First-principles data

We ran r²SCAN+rVV10 on the etch step *AlBr2 + *Br → AlBr3(g) (the Al is an adatom, and takes Br from the terrace) on RuAl(110) with 4.0 Br per nm² on its terrace (1.00 nm² surface cell) (remark: r2SCAN+rVV10's magnetism here may be an artefact) and found that its Al-Br separation at the saddle point (bond formed in the reaction) is 2.74 Å, its Ru-Br distance at the transition state, a bond that the reaction breaks, shorter of two is 2.69 Å, its Ru–Br distance at the saddle point, longer of two bonds broken by the reaction is 2.70 Å and its lower-bound estimate of the imaginary harmonic frequency at the transition state is 47 cm-1.